| compound | space group | system | method | calculated max. energy gap near E_F [eV] | calculated ε(lowest unoccupied) − ε(highest occupied) [eV] |
|---|---|---|---|---|---|
| In3Ga2AlN6 | Cm | neutral Ga-on-In antisite (site 1 of 3), 36-atom cell | HSE06@PBE | 1.827 | 1.827 |